DFT results

compound; case; theory; shortest Al–Ru interatomic distance involving the solute [Å]; Bader charge of the Al solute [e]; Voronoi volume of the Al solute [Å3]
Al at the (21-31) twin boundary in hcp Ru; most stable solute configuration, Γ = 1/0.93 atoms/nm²; DFT (r2SCAN); 2.43; 2.00; 14.1